First-principles data

formula  symmetry  system  method  remark  surface energy [J/m²]
Ca2SF2  #164  (11-20) surface plane, 9.7 Å thick film  PBEsol  -  0.8
Mg2Cd3Se2Te3  #44  (0 1 0) surface plane, 6.7 Å thick film  LDA  doubtful: it includes the strain energy of another functional's geometry  0.5
Nb3Pd2  I4/mmm  (101) surface, 5.5 Å film  r2SCAN+SOC  doubtful: it includes the strain energy of another functional's geometry  2.3
L12 VRh3  -  (3 1 1) surface plane, 5.7 Å thick film  HSE12s  doubtful: it includes the strain energy of another functional's geometry  2.8